r2SCAN + T-matrix and Boltzmann transport predicts that Na substituting for C (NaC) in 4H-silicon carbide in P6_3mc, No. 186 (4H, C(h) site, q = +3, Na off-site in an interstitial-vacancy-like geometry, no phonon-carrier scattering, isotropic average) (remark: this method missed its lab check on dopants that give free carriers; the defect's scattering is probably a little low; rough, as it's largely extrapolated to long waves) has a κ_lat(300 K) at a defect concentration of 1×10²¹ cm⁻³ of 48.1 W m-1 K-1.
HSE06 (partly with r2SCAN force constants) + T-matrix and Boltzmann transport gives B on Ga's site in ZnInGaO4 in R3m (ordered model, charge +2, B relaxed off the site, no free-carrier scattering, averaged over directions) (remark: the same calculation in r2SCAN missed its lab check on dopants that give free carriers; the defect's scattering is probably a little low; the real, disordered material conducts heat much less well) a lattice contribution to the thermal conductivity at room temperature with 1 × 10¹⁷ defects per cm³ of 25.4 W m-1 K-1, a κL at room temperature with 1 × 10¹⁸ defects/cm³ of 25.2 W m-1 K-1, a phonon thermal conductivity at room temperature and a defect density of 1 × 10¹⁹ cm⁻³ of 23.3 W m-1 K-1, a kph (300 K, defect conc. 1e20 cm⁻³) of 16.0 W m-1 K-1 and a κ_lat(300 K) at a defect concentration of 1×10²¹ cm⁻³ of 7.13 W m-1 K-1.